Within DFT (PBEsol), B₂Li₂SSe₃ (C2, monoclinic) is found to have a v_L (polycrystal) of 5.154 km s⁻¹, a transverse elastic wave velocity in the polycrystal of 2.816 km s⁻¹ and a θ_D^el of 366.3 K.
Within DFT (PBEsol), Au₈GeO₈Si (P-4, tetragonal) is found to have a v_L (polycrystal) of 3.012 km s⁻¹ and a transverse elastic wave velocity in the polycrystal of 0.896 km s⁻¹.
Within MACE-MPA-0+D3(BJ) (machine-learned potential), cubic perovskite strontium stannate is found to have a v_L (polycrystal) of 6.555 km s⁻¹, a transverse elastic wave velocity in the polycrystal of 3.790 km s⁻¹ and a θ_D^el of 524.5 K.
Within DFT (PBEsol), Al₃As₂Sb (Pmn2₁, orthorhombic) is found to have a v_L (polycrystal) of 5.333 km s⁻¹, a transverse elastic wave velocity in the polycrystal of 3.000 km s⁻¹ and a θ_D^el of 340.7 K.
Ni₂SSe₂Sn (C2/m, monoclinic) was studied in DFT (PBEsol), where its v_L (polycrystal) equals 4.054 km s⁻¹, its transverse elastic wave velocity in the polycrystal equals 2.120 km s⁻¹ and its θ_D^el equals 271.0 K.
Ge₂P₃SbZn₂ (C2, monoclinic) was studied in DFT (PBEsol), where its v_L (polycrystal) equals 5.267 km s⁻¹, its transverse elastic wave velocity in the polycrystal equals 3.036 km s⁻¹ and its θ_D^el equals 360.7 K.
As₅Ga₆N (P31m, trigonal) was studied in DFT (PBEsol), where its v_L (polycrystal) equals 5.067 km s⁻¹, its transverse elastic wave velocity in the polycrystal equals 2.895 km s⁻¹ and its θ_D^el equals 351.0 K.
Within PET-MAD-S 1.6 (machine-learned potential), Al₃Ga₅N₄P₄ (P1, triclinic) is found to have a v_L (polycrystal) of 7.205 km s⁻¹, a transverse elastic wave velocity in the polycrystal of 4.170 km s⁻¹ and a θ_D^el of 557.2 K.
La2In2Zn2TeSe5 (Pm) was studied in DFT (PBEsol), where its v_L (polycrystal) equals 2.889 km s⁻¹, its transverse elastic wave velocity in the polycrystal equals 1.685 km s⁻¹ and its θ_D^el equals 179.8 K.
Within MACE-MPA-0 (machine-learned potential), CoH₆Rb₃ (Fm-3m, cubic) is found to have a v_L (polycrystal) of 3.445 km s⁻¹, a transverse elastic wave velocity in the polycrystal of 1.887 km s⁻¹ and a θ_D^el of 253.8 K.
Within PET-MAD-S 1.6 (machine-learned potential), AlB₂GaInSb₅ (Cm, monoclinic) is found to have a v_L (polycrystal) of 4.536 km s⁻¹, a transverse elastic wave velocity in the polycrystal of 2.631 km s⁻¹ and a θ_D^el of 296.6 K.
Y2FeGa6 (Fm-3m) was studied in PET-OMat-S (machine-learned potential), where its v_L (polycrystal) equals 4.272 km s⁻¹, its transverse elastic wave velocity in the polycrystal equals 2.152 km s⁻¹ and its θ_D^el equals 271.7 K.